First-principles data

Formula  Symmetry  Case  Theory  Remark  Result
O₄SnTi  Cm  titanium monovacancy (VTi), 2a site (0, 0, 0), most favorable growth conditions for the defect  r2SCAN with HSE06 band edges  -  formation energy E_f of the defect with charge +2 for a Fermi level at the top of the valence band 5.59 eV; formation energy E_f of the defect with charge +1 for a Fermi level at the top of the valence band 5.94 eV; formation energy E_f of the defect with charge 0 for a Fermi level at the top of the valence band 7.06 eV; formation energy E_f of the defect with charge -1 for a Fermi level at the top of the valence band 8.27 eV; formation energy E_f of the defect with charge -3 for a Fermi level at the top of the valence band 11.03 eV; formation energy E_f of the defect with charge -4 for a Fermi level at the top of the valence band 12.47 eV
CuS₂Sc  P3m1  sulfur monovacancy (VS), Wyckoff 1c, x = 2/3, y = 1/3, z = 0.14, under growth conditions that most favour this defect  r2SCAN with HSE06 band edges  further charges may be stable  formation energy E_f of the defect with charge +2 for a Fermi level at the top of the valence band 0.99 eV; formation energy E_f of the defect with charge +1 for a Fermi level at the top of the valence band 2.17 eV; formation energy E_f of the defect with charge 0 for a Fermi level at the top of the valence band 2.32 eV
Ca₄Nb₂O₉  P2₁/c  lanthanum at the calcium position (LaCa), 4e site at (0.29, 0.5, 0.77), most favorable growth conditions for the defect  r2SCAN with HSE06 band edges  further charges may be stable  formation energy E_f of the defect with charge +1 for a Fermi level at the top of the valence band -4.01 eV; formation energy E_f of the defect with charge 0 for a Fermi level at the top of the valence band 0.32 eV
InAlP2  I-42d  Tb on In's site, in the growth that favours it most  r2SCAN with HSE06 band edges  -  formation energy E_f of the defect with charge 0 for a Fermi level at the top of the valence band 1.70 eV; formation energy E_f of the defect with charge -1 for a Fermi level at the top of the valence band 4.41 eV; formation energy E_f of the defect with charge -2 for a Fermi level at the top of the valence band 7.37 eV
BaO₄W-II  -  carbon at the oxygen position (CO), 4e site at (0.22, 0.73, 0.55), most favorable growth conditions for the defect  r2SCAN with HSE06 band edges  further charges may be stable  formation energy E_f of the defect with charge -2 for a Fermi level at the top of the valence band 11.25 eV
CaAg2O4  I41/a  interstitial O, in equilibrium with the phases into which the crystal would decompose  r2SCAN with HSE06 band edges  -  formation energy E_f of the defect with charge +1 for a Fermi level at the top of the valence band 1.10 eV; formation energy E_f of the defect with charge 0 for a Fermi level at the top of the valence band 1.98 eV
As₂LaO₂YZn₂  P4mm  yttrium monovacancy (VY), at the defect's most favorable μ limit  r2SCAN with HSE06 band edges  -  formation energy E_f of the defect with charge 0 for a Fermi level at the top of the valence band 4.74 eV; formation energy E_f of the defect with charge -1 for a Fermi level at the top of the valence band 4.75 eV; formation energy E_f of the defect with charge -2 for a Fermi level at the top of the valence band 4.81 eV; formation energy E_f of the defect with charge -3 for a Fermi level at the top of the valence band 4.94 eV
TiO2-II  Pbcn  interstitial Li, in the growth that favours it most  r2SCAN with HSE06 band edges  further charges may be stable  formation energy E_f of the defect with charge +1 for a Fermi level at the top of the valence band -2.88 eV
BBa₂BrO₃  P3̄m1  boron monovacancy (VB), at the defect's most favorable μ limit  r2SCAN with HSE06 band edges  -  formation energy E_f of the defect with charge +2 for a Fermi level at the top of the valence band 0.25 eV; formation energy E_f of the defect with charge +1 for a Fermi level at the top of the valence band 0.86 eV; formation energy E_f of the defect with charge 0 for a Fermi level at the top of the valence band 3.07 eV; formation energy E_f of the defect with charge -1 for a Fermi level at the top of the valence band 5.30 eV; formation energy E_f of the defect with charge -2 for a Fermi level at the top of the valence band 8.43 eV; formation energy E_f of the defect with charge -3 for a Fermi level at the top of the valence band 11.66 eV
BeHgTe₂  I4̄2d  antisite tellurium on the mercury sublattice (TeHg), at the defect's most favorable μ limit  r2SCAN+rVV10 with HSE06 band edges  -  formation energy E_f of the defect with charge +2 for a Fermi level at the top of the valence band 1.01 eV; formation energy E_f of the defect with charge +1 for a Fermi level at the top of the valence band 1.10 eV; formation energy E_f of the defect with charge 0 for a Fermi level at the top of the valence band 1.55 eV; formation energy E_f of the defect with charge -1 for a Fermi level at the top of the valence band 2.88 eV; formation energy E_f of the defect with charge -2 for a Fermi level at the top of the valence band 4.30 eV
Cd₄SeTe₃  P4̄3m  hydrogen in an interstitial position (Hᵢ), at the defect's most favorable μ limit  r2SCAN+rVV10 with HSE06 band edges  -  formation energy E_f of the defect with charge +1 for a Fermi level at the top of the valence band 0.80 eV; formation energy E_f of the defect with charge -1 for a Fermi level at the top of the valence band 3.33 eV
tetragonal PdS  -  fluorine at the sulfur position (FS), at the defect's most favorable μ limit  r2SCAN with HSE06 band edges  -  formation energy E_f of the defect with charge +1 for a Fermi level at the top of the valence band -0.73 eV; formation energy E_f of the defect with charge 0 for a Fermi level at the top of the valence band 0.10 eV
In₂Mg₂Se₅  P3̄m1  hydrogen in an interstitial position (Hᵢ), at the defect's most favorable μ limit  r2SCAN+rVV10 with HSE06 band edges  -  formation energy E_f of the defect with charge +1 for a Fermi level at the top of the valence band 0.31 eV; formation energy E_f of the defect with charge -1 for a Fermi level at the top of the valence band 2.83 eV
BaZn2(AsO4)2  P21/c  N on O's site, site 4e at 0.24 0.08 0.82, in the growth that favours it most  r2SCAN with HSE06 band edges  -  formation energy E_f of the defect with charge +1 for a Fermi level at the top of the valence band 2.71 eV; formation energy E_f of the defect with charge 0 for a Fermi level at the top of the valence band 3.75 eV; formation energy E_f of the defect with charge -1 for a Fermi level at the top of the valence band 6.57 eV
zinc-blende GeSi  -  phosphorus in an interstitial position (Pᵢ), at the defect's most favorable μ limit  r2SCAN with HSE06 band edges  -  formation energy E_f of the defect with charge +1 for a Fermi level at the top of the valence band 3.38 eV; formation energy E_f of the defect with charge 0 for a Fermi level at the top of the valence band 3.91 eV; formation energy E_f of the defect with charge -1 for a Fermi level at the top of the valence band 4.47 eV
wurtzite-derived BeN₂Si  -  antisite beryllium on the silicon sublattice (BeSi), at the defect's most favorable μ limit  r2SCAN with HSE06 band edges  -  formation energy E_f of the defect with charge -1 for a Fermi level at the top of the valence band 5.41 eV; formation energy E_f of the defect with charge -2 for a Fermi level at the top of the valence band 7.60 eV